r2SCAN+U+rVV10 run on LiV2O3(OH) (P21/m) finished: magnetization M = 0.00 μB/atom
r2SCAN meta-GGA run on Cs2InPaO5 (Imma) finished: magnetization M = 0.00 μB/atom
r2SCAN+U run on CrMoF6 (Fm-3m) finished: magnetization M = 0.00 μB/atom
DFT (PBE) run on Y3UOs4 (Im-3m) finished: magnetization M = 0.00 μB/atom
r2SCAN meta-GGA run on NaMgPtSi (P63mc) finished: magnetization M = 0.00 μB/atom
r2SCAN meta-GGA run on LuTaIr2 (Fm-3m) finished: magnetization M = 0.00 μB/atom
r2SCAN+rVV10 run on Ba3LaAcSb2Se3 (R3m) finished: magnetization M = 0.00 μB/atom
r2SCAN+rVV10 run on Au2O2(NO3) (C2/m) finished: magnetization M = 0.00 μB/atom
r2SCAN meta-GGA run on EuHfN2 (Fd-3m) finished: magnetization M = 1.69 μB/atom
r2SCAN+rVV10 run on RbV2HS2 (P4/mmm) finished: magnetization M = 0.00 μB/atom
r2SCAN+rVV10 run on Na2W4O13 (sodium tetratungstate) (I-4m2) finished: magnetization M = 0.00 μB/atom
r2SCAN meta-GGA run on V2SiP (Pmn21) finished: magnetization M = 0.01 μB/atom
HSE06+D3 run on CaTaO2N (calcium tantalum oxynitride) (P212121) finished: magnetization M = 0.00 μB/atom
r2SCAN+rVV10 run on PbO (lead(II) oxide) (R3) finished: magnetization M = 0.00 μB/atom
DFT (PBE) run on CaMn3Fe3GeP3 (P-6m2) finished: magnetization M = 0.84 μB/atom
r2SCAN+U run on Sr2Fe2O5 (P4/mmm) finished: magnetization M = 0.00 μB/atom
r2SCAN meta-GGA run on CeZrAs4 (Pmn21) finished: magnetization M = 0.00 μB/atom
r2SCAN meta-GGA run on CuCoF6 (R-3) finished: magnetization M = 0.25 μB/atom
r2SCAN meta-GGA run on HfMnPt2 (I4/mmm) finished: magnetization M = 0.00 μB/atom
r2SCAN meta-GGA run on LuNi3Zn2 (P6/mmm) finished: magnetization M = 0.00 μB/atom
r2SCAN+rVV10 run on KBaZn2Sb4 (P4mm) finished: magnetization M = 0.00 μB/atom
r2SCAN meta-GGA run on LuOI (lutetium oxyiodide) (P4/nmm) finished: magnetization M = 0.00 μB/atom
DFT (PBE) run on K2OsBr6 (Fm-3m) finished: magnetization M = 0.22 μB/atom
r2SCAN meta-GGA run on NaMnF3 (sodium manganese trifluoride) (R3) finished: magnetization M = 0.75 μB/atom